Simulation summary

Within PET-OMAD-S (machine-learned potential), the (10-10) surface plane of Y6AlSb2 (P-62m, hexagonal) (21.2 Å film) is found to have a γ_surf of 0.85 J/m^2.
Within r²SCAN, the (001) surface plane of Sr3MgIn (Cmcm, orthorhombic) (8.7 Å film) is found to have a γ_surf of 0.52 J/m^2.
Within MACE-MPA-0 (machine-learned potential), the (100) surface plane of SnTe3 (P4/nmm, tetragonal) (6.6 Å film) is found to have a γ_surf of 0.27 J/m^2.
Within MS-PBEl, the (010) surface plane of Ti3AuAl2 (Cmmm, orthorhombic) (17.6 Å film) (remark: doubtful: it includes the strain energy of another functional's geometry) is found to have a γ_surf of 1.85 J/m^2.